{"formula": "BiB2O4(OH)", "sg": "P31", "xc": "DFT (r2SCAN)", "mean vibrational wavenumber of the Bi sublattice [cm⁻¹]": 96, "mean vibrational wavenumber of the H sublattice [cm⁻¹]": 1750, "mean vibrational wavenumber of the B sublattice [cm⁻¹]": 842, "mean vibrational wavenumber of the O sublattice [cm⁻¹]": 527}
{"formula": "CdZnTe2", "sg": "Cm", "case": "electrons", "xc": "HSE06 with spin–orbit coupling", "Seebeck coefficient (1e+18 cm⁻³ doping, 600 K) [μV K⁻¹]": -309, "Seebeck coefficient (1e+19 cm⁻³ doping, 600 K) [μV K⁻¹]": -135, "Seebeck coefficient (1e+20 cm⁻³ doping, 600 K) [μV K⁻¹]": -50}